Computed values

GaMe2Cl adsorbed on hydroxylated α-Al2O3(0001), with 15.3 bridging OH per nm², 0.73 intact molecules per nm² | rev-vdW-DF2//r2SCAN+rVV10 (remark: not checked against measurements; counts from the monomer, though the vapour can be largely dimers) | adsorption energy (negative if bound) -1.30 eV
Ni(CO)4 adsorbed on Al/Ni-terminated NiAl(110) precovered with 12.8 Al per nm², 0.94 nm² cell | optB88-vdW//rev-vdW-DF2 (remark: the same calculation in rev-vdW-DF2 missed its lab check on clean surfaces; the surface itself rearranges; an adsorbed state may be short-lived) | adsorption energy (negative if bound) -0.94 eV
MoO2Cl2 on an initially clean (100) surface of MgO, 0.71 intact molecules per nm² | rev-vdW-DF2//r2SCAN+rVV10 (remark: not checked against measurements; a bond of the surface opens) | adsorption energy (negative if bound) -1.48 eV
H2Se on an a-SiO2 surface with an OH density of 4.1 nm⁻², 0.69 intact molecules per nm² | rev-vdW-DF2//r2SCAN+rVV10 (remark: the same calculation in r2SCAN+rVV10 missed its lab check; one small patch, and a learned potential made the glass; the surface is metastable, as it has a lower form) | adsorption energy (negative if bound) -0.49 eV
atomic N adsorbed on bare β-Si3N4(0001), coverage 0.67 per nm² | ωB97M-V//r2SCAN+rVV10 (remark: not checked against measurements; the surface is metastable, as it has a lower form) | adsorption energy (negative if bound) -3.21 eV | adsorption energy (against half a free N2 molecule) 1.79 eV
H2O on the bare copper (110) surface, 0.93 intact molecules per nm² | rev-vdW-DF2 (remark: the same calculation in r2SCAN+rVV10 missed its lab check) | adsorption energy (negative if bound) -0.47 eV
SiH3 adsorbed on silicon (100)-(2×1) terminated with one H per dimer atom, 0.85 intact molecules per nm² | ωB97M-V//r2SCAN+rVV10 (remark: not checked against measurements; a bond of the surface opens) | adsorption energy (negative if bound) -0.79 eV
MoOBr4 adsorbed on Mo(110) | rev-vdW-DF2 (remark: this method missed its lab check; some starts fell apart, so it may be short-lived) | adsorption energy (negative if bound) -6.52 eV | formation energy (against Mo(s), HBr(g), H2O(g) and H2(g)) -7.56 eV